According to RPA@r2SCAN, AlZrC2 in P4/mmm, tetragonal (remark: doubtful: it includes the strain energy of another functional's geometry) has a formation energy from the elements of -0.08 eV/atom.
At the DFT-LDA level, ordered Mg2CuSn0.5Ge0.5 in P-6m2, hexagonal (remark: doubtful: it includes the strain energy of another functional's geometry) shows a formation energy from the elements of -0.05 eV/atom.
According to MS-PBEl, BeCd3S2Se2 in R3m, rhombohedral has a formation energy from the elements of -0.60 eV/atom.
According to r²SCAN, SnSi6C in P3m1, trigonal has a formation energy from the elements of 0.42 eV/atom.
According to GGA-PBEsol, ordered Ti3Mo0.5W1.5Al in I4mm, tetragonal has a formation energy from the elements of -0.18 eV/atom.
According to DFT-LDA, Ru2ZrSc in Fm-3m, cubic has a formation energy from the elements of -0.65 eV/atom.
According to DFT-LDA, LiSb3O4I2 in Amm2 (remark: doubtful: it includes the strain energy of another functional's geometry) has a formation energy from the elements of -1.50 eV/atom.
At the DFT-LDA level, TaCs2OBr5 in I4mm, tetragonal shows a formation energy from the elements of -2.08 eV/atom.